Task: estimate the RPBE result for Sc at the Σ11 (113)[1-10] symmetric tilt grain boundary in fcc Rh (1.19 solute atoms per nm²) (remark: the same calculation in r2SCAN missed its lab check).
Answer: segregation energy at the most favorable segregation site, referenced to the lowest-energy bulk Rh site (negative means segregation is favorable) -0.24 eV

Task: estimate the ωB97M-V//PBE0-D3(BJ) result for the gas-phase reaction AlMe2(NHtBu) → AlMe2(NH2) + Me2C=CH2 (remark: not checked against measurements).
Answer: enthalpy change of the reaction at 298 K 56.9 kJ/mol, ΔG (298 K, 1 bar) 3 kJ/mol, ΔG (500 K, 1 bar) -35 kJ/mol and ΔG (700 K, 1 bar) -72 kJ/mol

Task: estimate the r²SCAN+rVV10 result for a 3-atom Sn cluster on bare Si(100), with buckled dimers (p(2×2)) (unreacted with the surface) (remark: this method missed its lab check).
Answer: energy of the heaped or upright form less the flat-lying form 2.21 eV

Q: What does PBEsol ΔSCF on r²SCAN+rVV10 geometries give for an N atom (bonded to 2 C and Si) of intact adsorbed trimethyl(pyrrolidino)silane on Ru(0001)-(2×2) with 0.25 ML of O in hcp sites (θ = 0.99 nm⁻²) (remark: not checked against measurements)?
A: The core-level N 1s binding-energy shift (relative to N bonded to 2 C and Si in gaseous SiMe3(NC4H8), after adding the adsorbate-free surface's work function) is -0.04 eV.

Task: estimate the rev-vdW-DF2 result for the reaction SiCl3F* → SiCl3* + F* on Si-terminated IrSi(011) (axes b < a < c) (remark: this method missed its lab check; the path may rise further; only an estimate, as no saddle converged; further bonds break past the saddle).
Answer: energy barrier for the surface reaction from the adsorbed initial state 0.82 eV and transition-state level on the energy profile, with the gas-phase reactant as zero 0.40 eV

Q: What does r²SCAN on HSE06 geometries give for a substitutional iron impurity at the silicon site (FeSi) in 4H-SiC (4H polytype, charge +1, spin 3/2, on the hexagonal site of Si, about C3v symmetry, nucleus: Si with 4 C at 1.87 to 1.91 Å, 3.09 Å from the atom with the most spin, mean of 6 alike) (remark: the ground state is unsure; the isotropic part lacks core polarization)?
A: The A$_{iso}$(²⁹Si) is -9.30 MHz and the anisotropic ²⁹Si hyperfine constant b (A∥ = a + 2b) is -0.83 MHz.

Q: What does r²SCAN+SOC give for hexagonal Hf$_5$CuSb$_3$ (No. 193) (r2SCAN-optimized geometry)?
A: The product of bulk resistivity and electron mean free path for current along a, with constant mean free path is 39.8 ×10⁻¹⁶ Ω m², the (ρ₀λ)_c, constant mean free path is 13.6 ×10⁻¹⁶ Ω m² and the product of bulk resistivity and electron mean free path ρ$_{0λ}$ (constant λ, conductivity averaged over directions) is 24.3 ×10⁻¹⁶ Ω m².

Task: estimate the LC-ωPBE-D3(BJ)/SMD//B3LYP-D4 with no outer waters and a literature proton hydration energy result for the acid dissociation [Ti(OH)$_4$(H$_2$O)$_2$] ⇌ [TiO(OH)$_3$]⁻ + H⁺ + 2 H$_2$O in water (remark: the same calculation in ωB97M-V/SMD missed its lab check; the method's mean absolute error on like measurements is 4.1 log units).
Answer: −log₁₀ K$_a$ (T = 25 °C) 2.2

Task: estimate the transition-state theory on r²SCAN+rVV10 result for the reaction [C2H3O2]* + HfCl4 → Cl* + [C2H3O2]HfCl3 at a full inhibitor layer of acetic acid (bound by AcOH + NH2* → C2H3O2* + NH3; 4.3 per nm²), less one molecule per cell, on amorphous Si3N4 with 4.3 NH2 and 4.3 NH per nm² (1.16 nm² cell, gas at 10 Pa) (remark: not checked against measurements; its edge-sharing tetrahedra may be unusually reactive; one patch of a glass that a learned potential made; the slab has a lower form; with estimated vibrations).
Answer: log10 of the forward prefactor in s⁻¹ at 250 °C, with the adsorbed state as the initial state 13.1 and log10 of the rate constant from the adsorbed state in s⁻¹ at 250 °C -10.2

Task: estimate the LDA on r²SCAN+rVV10 geometries result for an isolated slab with 2 metal-atom layers built from bulk ferroelectric Pca21 ZrO$_2$ in the (100) orientation (polar c axis, coverage of 2 H$_2$O per 26 Å² on each face) (remark: the same calculation in r2SCAN+rVV10 missed its lab check).
Answer: surface energy (mean of both faces, relative to the crystal and free H2O at 0 K) -0.5 J/m2

Q: What does rev-vdW-DF2 give for CH3CC adsorbed on Ni-terminated δ-Ni2Si(100) (axes b < a < c)?
A: The Bader charge on the adsorbate (net) is -0.45 e, the change in work function due to adsorption of one adsorbate per 1.05 nm² is -0.36 eV and the largest harmonic frequency of the adsorbed species is 3007 cm^-1.

Task: estimate the r²SCAN result for an O atom (neighbours Ga at 1.83 Å (which has 4 O), Ga at 1.93 Å (5 O), Zn at 2.04 Å (4 O)) in amorphous InGaZnO$_4$ generated with a cooling rate of 3 K/ps (undefected host, quenched structure no. 4) (remark: not checked against measurements; a learned potential made the glass).
Answer: initial-state chemical shift of the O 1s binding energy from its mean in the defect-free film -0.32 eV

Q: What does optB88-vdW//rev-vdW-DF2 give for SiCl$_3$CH$_3$* → CH$_3$* + SiCl$_3$* on W(110) (remark: the same calculation in rev-vdW-DF2 missed its lab check; the path may rise further; only an estimate, as no saddle converged; further bonds break past the saddle)?
A: The energy barrier for the surface reaction from the adsorbed initial state is 0.09 eV and the transition-state level on the energy profile, with the gas-phase reactant as zero is -0.60 eV.

Q: What does PBE0-D3(BJ) give for gaseous Zr(MeCp)(NH2)3?
A: The r$_{min}$(Zr–C), centre to ligand is 2.488 Å, the maximum centre–ligand Zr–C bond distance is 2.599 Å, the central-atom-to-ligand Zr-N distance is 2.056 Å, the IAO atomic charge at the Zr center is 1.43 e and the QTAIM atomic charge q(Zr) at the central atom is 2.38 e.

Q: What does transition-state theory on PBE0-D3(BJ) with Lindemann falloff give for the gas-phase reaction Si(CH3)3(OC(CF3)(CHC(CF3)(O))) → Si(CH3)3(OH) + CF3CCC(CF3)O (remark: the same calculation in ωB97M-V missed its lab check on main-group rates)?
A: The base-10 logarithm of the reaction rate constant in s⁻¹ at 300 °C in N$_2$ at 100 Pa is -14.7.

Q: What does HSE06 ΔSCF on r²SCAN+rVV10 geometries give for a surface Ge atom (bonded to H and 3 Ge; 2.1 Å below the surface's top heavy atom; one of 4 alike) of dimerized Ge(100) (2×1) fully covered by SH/H pairs, one per dimer, with the SH groups in line along one side of the row (remark: its lab check passed, but had no case like this; a 3p hole stands in for the 3d one)?
A: The Ge 3d5/2 binding energy (referenced to the vacuum level, calibrated to one measured line) is 34.35 eV and the E$_B$(Ge 3d5/2) − E$_B$(substrate Ge 3d5/2) is 0.10 eV.

Task: estimate the PBE0-D3(BJ)//ωB97X-D3(BJ) result for the gas-phase oxidative addition Ir(EtCp) + HI → IrH(EtCp)I (remark: the same calculation in ωB97M-V missed its lab check on transition metals' reaction enthalpies; strong spin-orbit coupling is left out).
Answer: ΔH of reaction at 298 K -387.3 kJ/mol

Task: estimate the ωB97M-V without VV10//ωB97X-D3(BJ) result for gaseous GaMeI (name: iodo(methyl)gallium).
Answer: dipole moment 2.50 D

Q: What does B2GP-PLYP-D3(BJ)//ωB97X-D3(BJ) give for the gas-phase dissociative ionization e⁻ + GeCl3(dmp) → GeCl3 + dmp⁺ (rearranged) + 2 e⁻ (dmp: 3-dimethylaminopropyl) (remark: not checked against measurements)?
A: The thermodynamic threshold energy at 0 K is 8.36 eV.

Q: What does ωB97M-V/C-PCM//B3LYP-D4 give for H$_3$O⁺-mediated hydrolysis of the Si–C bond of the SiC or SiCO model cluster Si(OH)$_3$-CH(SiH$_3$)$_2$ in water (microsolvated by 3 additional H2O, c(etchant) = 1 mol/L, dissociative path) (remark: this method missed its lab check; probably too high, as the hydronium must stay beside the bond)?
A: The Δ‡G at 25 °C (greatest increase from the reactants or any preceding local minimum) is 173.9 kJ/mol and the log10 of the Eyring rate constant per bond (s⁻¹) at 25 °C and 1 M etchant is -17.7.

Task: estimate the ωB97M-V//ωB97X-D3(BJ) result for the gas-phase dissociative electron attachment e⁻ + SeMe(vinyl) → Se(vinyl) + CH3⁻ (remark: not checked against measurements).
Answer: thermodynamic threshold energy at 0 K 2.52 eV

Q: What does HSE give for monoclinic (P21/c) Hf0.5Zr0.5O2 with Gd on 12.5% of the cation sites and compensating vacancies on 3.12% of the O sites (stress-free, one quasi-random Hf14Zr14Gd4O62 cell) (remark: not checked against measurements; 4f levels left out)?
A: The calculated energy band gap (counting any defect levels) is 5.2 eV.

Q: What does harmonic transition-state theory on optB88-vdW//rev-vdW-DF2 give for the reaction OH* → H* + O* on Mo(110) precovered with 10.7 O per nm² (1.12 nm² cell) (remark: the same calculation in rev-vdW-DF2 missed its lab check on clean surfaces' barriers; the layer has a lower arrangement that the search missed)?
A: The lg(k$_{fwd}$/s⁻¹) at 200 °C is 1.0, the lg(k$_{fwd}$/s⁻¹) at 300 °C is 3.1 and the lg(k$_{fwd}$/s⁻¹) at 400 °C is 4.6.

Task: estimate the ωB97M-V//ωB97X-D3(BJ) result for gaseous TiF (name: titanium monofluoride).
Answer: first vertical ionization energy 6.87 eV